Computed values

r2SCAN run on amorphous Ga-Zn mixed oxide with a molar Ga-to-Zn ratio of 1:1, O vacancy (charge +1) (remark: not checked against measurements; a learned potential made the glass; such forms are almost never the stable ones; some sites may ionize in a larger cell; some sites aren't minima in HSE06) finished: square root of the second central moment of the full In, Ga and H EPR hyperfine pattern (mean over 37 sites) = 66.0 mT, square root of the second central moment of the full In, Ga and H EPR hyperfine pattern, minimum over 37 sites = 2.7 mT, standard deviation σ of the entire electron paramagnetic resonance spectrum due to indium, gallium and hydrogen hyperfine splittings, largest of 37 sites = 166.9 mT, SD (1σ) of the rms width of the whole EPR hyperfine pattern (In, Ga and H nuclei, 37 sites) = 42.6 mT
r2SCAN run on a-InGaZnO (In:Ga:Zn = 1:4:1), O vacancy holding one H (charge 0; with one electron trapped on metals) (remark: not checked against measurements; a learned potential made the glass; such forms are almost never the stable ones; most sites may ionize in a larger cell; some sites aren't minima in HSE06; some sites have a separate and much higher structure than the next lower charge's) finished: square root of the second central moment of the full In, Ga and H EPR hyperfine pattern (mean over 21 sites) = 208.6 mT, square root of the second central moment of the full In, Ga and H EPR hyperfine pattern, minimum over 21 sites = 49.1 mT, standard deviation σ of the entire electron paramagnetic resonance spectrum due to indium, gallium and hydrogen hyperfine splittings, largest of 21 sites = 745.5 mT, SD (1σ) of the rms width of the whole EPR hyperfine pattern (In, Ga and H nuclei, 21 sites) = 211.2 mT
r2SCAN run on a-InGaZnO4 (cooling rate 270 K/ps), O vacancy holding one H (charge 0; as H on metal; the missing O was bonded to 2 In, 1 Ga and 1 Zn; nearest metals In at 2.1 Å, Zn at 2.2 Å, In at 2.3 Å, Ga at 3.2 Å and Ga at 3.4 Å) (remark: not checked against measurements; a learned potential made the glass; it may ionize in a larger cell; this form is never the stable one in HSE06) finished: standard deviation of the full EPR spectrum due to In, Ga and H hyperfine splittings = 701.2 mT, standard deviation of the full EPR spectrum due to In, Ga and H hyperfine splittings excluding the largest-contributing nucleus = 27.5 mT, normalized participation ratio of the spin density (~170-atom cell) = 0.029
HSE06 on r2SCAN geometries run on amorphous In-Zn mixed oxide with a molar In-to-Zn ratio of 5:1, interstitial H (charge 0; as H on metal; nearest metals Zn at 1.8 Å, In at 2.2 Å, In at 2.8 Å, In at 3.0 Å and Zn at 3.1 Å) (remark: not checked against measurements; a learned potential made the glass; the structure isn't a minimum in HSE06; this form is never the stable one in HSE06) finished: standard deviation of the full EPR spectrum due to In, Ga and H hyperfine splittings = 30.7 mT, standard deviation of the full EPR spectrum due to In, Ga and H hyperfine splittings excluding the largest-contributing nucleus = 15.5 mT, normalized participation ratio of the spin density (~170-atom cell) = 0.026
HSE06 on r2SCAN geometries run on a-InGaZnO (In:Ga:Zn = 1:3:2), O vacancy with one H 2.4 Å away (charge 0; as H on metal; the missing O was bonded to 2 In, 1 Ga and 1 Zn; the metals nearest to the vacant site are In at 2.0 Å, In at 2.1 Å, Ga at 2.2 Å, Zn at 2.5 Å and Zn at 3.6 Å) (remark: not checked against measurements; a learned potential made the glass; this form is never the stable one in HSE06) finished: standard deviation of the full EPR spectrum due to In, Ga and H hyperfine splittings = 485.0 mT, standard deviation of the full EPR spectrum due to In, Ga and H hyperfine splittings excluding the largest-contributing nucleus = 79.1 mT, normalized participation ratio of the spin density (~170-atom cell) = 0.033
LAK on r2SCAN geometries run on amorphous In-Ga mixed oxide with a molar In-to-Ga ratio of 3:1, O vacancy holding one H (charge 0; with one electron trapped on metals) (remark: not checked against measurements; a learned potential made the glass; such forms are almost never the stable ones; some sites may ionize in a larger cell) finished: square root of the second central moment of the full In, Ga and H EPR hyperfine pattern (mean over 6 sites) = 337.9 mT, square root of the second central moment of the full In, Ga and H EPR hyperfine pattern, minimum over 6 sites = 64.5 mT, standard deviation σ of the entire electron paramagnetic resonance spectrum due to indium, gallium and hydrogen hyperfine splittings, largest of 6 sites = 721.4 mT, SD (1σ) of the rms width of the whole EPR hyperfine pattern (In, Ga and H nuclei, 6 sites) = 243.8 mT
HSE06 on r2SCAN geometries run on amorphous Ga-Zn mixed oxide with a molar Ga-to-Zn ratio of 2:1, O vacancy (charge +1) (remark: not checked against measurements; a learned potential made the glass; such forms are almost never the stable ones; some sites may ionize in a larger cell) finished: square root of the second central moment of the full In, Ga and H EPR hyperfine pattern (mean over 33 sites) = 83.1 mT, square root of the second central moment of the full In, Ga and H EPR hyperfine pattern, minimum over 33 sites = 3.7 mT, standard deviation σ of the entire electron paramagnetic resonance spectrum due to indium, gallium and hydrogen hyperfine splittings, largest of 33 sites = 137.9 mT, SD (1σ) of the rms width of the whole EPR hyperfine pattern (In, Ga and H nuclei, 33 sites) = 31.5 mT
r2SCAN run on amorphous In-Ga mixed oxide with a molar In-to-Ga ratio of 1:1, O vacancy holding one H (charge 0; as H on metal; the missing O was bonded to 1 In and 2 Ga; nearest metals Ga at 1.8 Å, In at 2.1 Å, Ga at 2.8 Å, In at 3.5 Å and Ga at 3.7 Å) (remark: not checked against measurements; a learned potential made the glass; it may ionize in a larger cell; this form is never the stable one in HSE06) finished: standard deviation of the full EPR spectrum due to In, Ga and H hyperfine splittings = 141.0 mT, standard deviation of the full EPR spectrum due to In, Ga and H hyperfine splittings excluding the largest-contributing nucleus = 20.6 mT, normalized participation ratio of the spin density (~180-atom cell) = 0.022
LAK on r2SCAN geometries run on amorphous In-Ga oxide (In:Ga = 1:5), O vacancy holding one H (charge 0; as H on metal; the missing O was bonded to 1 In and 2 Ga; nearest metals Ga at 1.9 Å, In at 2.2 Å, Ga at 2.3 Å, Ga at 3.1 Å and Ga at 3.5 Å) (remark: not checked against measurements; a learned potential made the glass; this form is never the stable one in HSE06) finished: standard deviation of the full EPR spectrum due to In, Ga and H hyperfine splittings = 362.9 mT, standard deviation of the full EPR spectrum due to In, Ga and H hyperfine splittings excluding the largest-contributing nucleus = 21.4 mT, normalized participation ratio of the spin density (~180-atom cell) = 0.039
LAK on r2SCAN geometries run on amorphous Ga-Zn mixed oxide with a molar Ga-to-Zn ratio of 5:1, O vacancy holding one H (charge 0; as H on metal; the missing O was bonded to 2 Ga and 1 Zn; nearest metals Ga at 1.6 Å, Zn at 2.1 Å, Ga at 2.8 Å, Ga at 3.1 Å and Ga at 3.2 Å) (remark: not checked against measurements; a learned potential made the glass; this form is never the stable one in HSE06) finished: standard deviation of the full EPR spectrum due to In, Ga and H hyperfine splittings = 164.0 mT, standard deviation of the full EPR spectrum due to In, Ga and H hyperfine splittings excluding the largest-contributing nucleus = 6.9 mT, normalized participation ratio of the spin density (~170-atom cell) = 0.027
LAK on r2SCAN geometries run on a-InGaZnO (In:Ga:Zn = 3:1:1), O vacancy with one H 2.2 Å away (charge 0; as H on metal; the missing O was bonded to 2 In and 1 Ga; the metals nearest to the vacant site are In at 1.7 Å, Ga at 1.9 Å, In at 2.9 Å, Zn at 3.2 Å and In at 3.4 Å) (remark: not checked against measurements; a learned potential made the glass; it may ionize in a larger cell; this form is never the stable one in HSE06) finished: standard deviation of the full EPR spectrum due to In, Ga and H hyperfine splittings = 127.1 mT, standard deviation of the full EPR spectrum due to In, Ga and H hyperfine splittings excluding the largest-contributing nucleus = 52.0 mT, normalized participation ratio of the spin density (~170-atom cell) = 0.058